- tetragonal TaWRh₆ (P4/mmm), in the unit cell of TaWCo₆: GGA-PBEsol density of states within about 0.2 eV of the Fermi level 0.415 states/eV per atom
- tetragonal Cu₂GaAlS₄ (I4̄): LDA volume 18 Å³/atom